First-principles data

compound & symmetry & functional & formation energy from the elements [eV/atom] & measured \\
\hline
Sc$_5$MnRh$_6$ & Immm, no. 71 & r²SCAN & -0.99 & - \\
PdCuH & P4/nmm, no. 129 & r²SCAN & -0.03 & - \\
CuHg2InSe4 & Cm & r²SCAN+rVV10 & -0.36 & - \\
Cs$_2$In$_4$O$_7$ & P$\bar{3}$1m, no. 162 & r²SCAN & -1.74 & - \\
NaSr$_{15}$Co$_8$Nb$_8$O$_{48}$ & F$\bar{4}$3m, no. 216 & r²SCAN+U & -2.74 & - \\
ordered Mg$_{0.8}$Hg$_{0.2}$S & R3m, no. 160 & r²SCAN+rVV10 & -1.35 & - \\
CuAl & P4/nmm, no. 129 & r²SCAN & -0.14 & CuAl (η2, C2/m): formation enthalpy -39.9 kJ/mol \\
Gd$_2$Si$_2$O$_7$ & P$\bar{1}$, no. 2 & r²SCAN & -3.44 & - \\
CsAsTe$_2$ & P2$_1$/c, no. 14 & r²SCAN+rVV10 & -0.56 & - \\
stannite Cu2HgSnSe4 & I-42m & HSE06 & -0.39 & - \\
K$_2$HfSe$_3$ & C2/m, no. 12 & r²SCAN+rVV10 & -1.57 & - \\
La$_8$Ir$_{24}$Ga$_{15}$As & Cmm2, no. 35 & r²SCAN & -0.75 & - \\
CrIn$_{31}$P$_{32}$ & Cmm2, no. 35 & r²SCAN+rVV10 & -0.33 & - \\
ZrWMo & Imma, no. 74 & r²SCAN & -0.13 & - \\
ordered CdTe$_{0.75}$Se$_{0.25}$ & P$\bar{4}$3m, no. 215 & HSE06+D3 & -0.52 & - \\
WSiO$_5$ & Pnma, no. 62 & r²SCAN & -2.56 & - \\
NdPt$_2$AlSi & P4/nmm, no. 129 & r²SCAN & -1.21 & - \\
SrY$_2$O & R$\bar{3}$m, no. 166 & r²SCAN & -1.34 & - \\
ordered Mg$_{0.25}$Hg$_{0.25}$Zn$_{0.5}$Se & I$\bar{4}$2m, no. 121 & HSE06+D3 & -0.82 & - \\
HgGeS & P2$_1$/m, no. 11 & HSE06 & -0.12 & - \\
Mg5Hf3 & P-6m2 & r²SCAN & 0.02 & - \\
Y4As3 & I-43d & r²SCAN & -1.45 & - \\
BiIn(BO$_3$)$_2$ & C2, no. 5 & HSE06 & -1.93 & - \\
DyRhBi & P$\bar{6}$2m, no. 189 & r²SCAN+rVV10 & -0.87 & - \\